Calculated properties

formula	space group	case	theory	average nearest-neighbour interatomic distance [Å]	⟨d⟩ from the Ga site to its 4 NNs [Å]
GaB2N2P	P3m1	lattice parameters set to AlB2N2P values	DFT (PBEsol)	1.732	1.882